Simulation summary

[optB88-vdW] orthorhombic palladium diselenide (Pbca), neutral lithium in an interstitial position (Li_i), 24-site supercell: D(E) averaged from about 0.4 eV below to about 0.4 eV above E_F = 0.590 states/eV per atom
[HSE06@PBE] Se5 Sn3 Te1, 2D slab (remark: doubtful): ionization energy = 6.15 eV